crystal; symmetry; case; method; magnetic moment [μB per atom]
MgFeIr; Imma; moments aligned in the same direction; r2SCAN; 0.92
Co3Ag2Cu; C2/m; on the lattice of Co3Pt2Cu; r2SCAN; 0.90